{"formula": "Zn2SnO4 (P4122) doped with Sb on 6.25% of the Sn sites (7.7×10²⁰ cm⁻³)", "case": "periodic neutral impurities, r2SCAN lattice of the undoped host, spin-orbit coupling neglected", "xc": "r²SCAN", "remark": "not checked against measurements", "number of conduction electrons per impurity atom": 1}
{"formula": "α-Ga2O3 (R-3c) with Sn/(Sn+Ga) = 6.25% (2.6×10²¹ cm⁻³)", "case": "periodic neutral impurities, r2SCAN lattice of the undoped host, spin-orbit coupling neglected", "xc": "r²SCAN", "remark": "not checked against measurements", "number of conduction electrons per impurity atom": 1}